Calculated properties

FeCo2Ni [P4mm], (110) surface, 5.2 Å film | DFT (PBEsol) | net moment: 1.72 μB/atom
Mn4CoTe6 [R-3, no. 148] | DFT (PBEsol) | net moment: 1.02 μB/atom
NiGeO3 (11-20) [R-3, no. 148], 7.4 Å film | HSE06 hybrid DFT | net moment: 0.40 μB/atom
U4SbPN4 [Cmmm, no. 65] | SOGGA | net moment: 0.59 μB/atom
VPd5Cu4 [P4/mmm, no. 123] | DFT (PBEsol) | net moment: 0.14 μB/atom
Ca2FeO3Br [P4/nmm, no. 129], 2D slab, 2 layers | BEEF-vdW (remark: not the ground state) | net moment: 0.62 μB/atom
ZrTiPd2, (110) slab, about 13 Å thick (on the ordered crystal's own axes), with Zn for the outermost Pd | vdW-DF-cx | net moment: 0.17 μB/atom
CrSeI [Pmmn, no. 59], 2D slab, 3 layers | HSEsol | net moment: 1.00 μB/atom
MgSc2MnO6 (11-20) [R-3, no. 148], 7.9 Å film | r²SCAN+rVV10 | net moment: 0.30 μB/atom
ZrTaCo4 [F-43m] | r2SCAN meta-GGA | net moment: 0.82 μB/atom
Co2Pt2NiAl, (110) slab, about 8 Å thick, with Ti for the outermost Al | r2SCAN meta-GGA | net moment: 0.68 μB/atom
Mn2Fe5Co (1 0 0) [I4mm, no. 107], 3.9 Å film | DFT (PBEsol) (remark: doubtful) | net moment: 1.69 μB/atom
MoInO4 [Cmmm] | DFT (PBEsol) | net moment: 0.17 μB/atom
NiAg2Al5 [R3m], (11-20) surface, 4.3 Å film | r2SCAN meta-GGA | net moment: 0.07 μB/atom
Cd4LaGd3Pd8 [Pm-3m] | DFT (PBEsol) | net moment: 1.34 μB/atom
cohenite (Fe3C) | r2SCAN meta-GGA | net moment: 1.75 μB/atom; vs experimental value: saturation moment per atom 1.2 μB (cementite, 291 K, average per Fe atom at 18 C)
Co5Ni [P-62m], (10-10) surface, 14.8 Å film | HSE06 hybrid DFT (remark: doubtful: the run may have ended in a false, metastable or unconverged electronic or spin state) | net moment: 1.78 μB/atom
MnSbSe2Br [Pnma] | r²SCAN+rVV10 (remark: not the ground state) | net moment: 1.00 μB/atom
CuZrF6 (0 0 1) [C2/m, no. 12], 4.1 Å film | PBEsol+SOC | net moment: 0.12 μB/atom
AgSnMnTe3 [P21/m, no. 11] | HSE06 hybrid DFT | net moment: 0.67 μB/atom
MnNi3 (1 0 0) [I4/mmm, no. 139], 5.3 Å film | HSE06 hybrid DFT | net moment: 1.67 μB/atom
CoNi3B2 [Fmm2, no. 42] | DFT-LDA | net moment: 0.15 μB/atom
SmRh2Ge2 [I4/mmm, no. 139] | HSE06 hybrid DFT | net moment: 1.20 μB/atom
CoPdNi2 (1 0 0) [I-4m2, no. 119], 7.1 Å film | HSE06 hybrid DFT (remark: doubtful: the cells may be in different spin or electronic states, so their differences needn't come from the stated change) | net moment: 1.08 μB/atom
MnRuNiAl (1 1 0) [F-43m, no. 216], 6.2 Å film | DFT (PBEsol) | net moment: 0.84 μB/atom
GdCu2In, (110) slab, about 9 Å thick, with Hf for the outermost Gd | HSE06 hybrid DFT | net moment: 0.92 μB/atom
ZrNbNi2Ge4 [P4mm, no. 99] | r2SCAN meta-GGA | net moment: 0.17 μB/atom
MnFe2Al3, (101) film, about 8 Å thick ({310} on the underlying cubic axes), with In for the outermost Al | AM05 | net moment: 0.84 μB/atom
Fe2Pd6Cu (0 1 0) [Fmmm, no. 69], 10.9 Å film | r2SCAN meta-GGA | net moment: 0.98 μB/atom
Co4Ni (1 1 0) [I4/m, no. 87], 11.6 Å film | r2SCAN meta-GGA | net moment: 1.63 μB/atom
MnCo5Ga6 [Immm, no. 71] | r2SCAN meta-GGA | net moment: 0.56 μB/atom
Ru6Co8CuAg [P1, no. 1] | DFT (PBEsol) | net moment: 0.75 μB/atom